- Al2ZrMg (P4/mmm): r²SCAN formation energy -0.40 eV per atom
- HgGa2O4 (Fd-3m): r2SCAN+rVV10 formation energy -1.62 eV per atom